First-principles data

r²SCAN+rVV10 gives the reaction O-H* + B(OMe)3 → O-B(OMe)2* + MeOH (first ligand exchange) on α-cristobalite SiO₂(101) at a hydroxyl coverage of 4.9 nm⁻² (one OH per silanol Si) (calculated in a cell of 1.63 square nanometers) (remark: this method missed its lab check on barriers) a reaction barrier with respect to the adsorbed initial state of 1.09 eV, a transition-state energy relative to the separated reactants of 0.14 eV, an E(TS) − E(adsorbed products) of 0.94 eV and an overall ΔE‡ including the desorption step (greatest rise from any state to any that follows it) of 1.09 eV.
rev-vdW-DF2//r²SCAN+rVV10 predicts that the reaction GeH4(g) + Cl* → GeH3* + HCl(g) (exchange with a surface group; the two bonds swap partners) at a surface Ge atom on Cl-covered Ge(001)-2×1 (2.56 nm² cell) (remark: not checked against measurements) has an energy barrier measured from the adsorbed state of 1.26 eV, a transition-state energy relative to the separated reactants of 1.15 eV, a reverse activation barrier measured from the adsorbed final state of 1.21 eV and an Ea,overall incl. desorption (largest energy increase from any state to a later one) of 1.26 eV.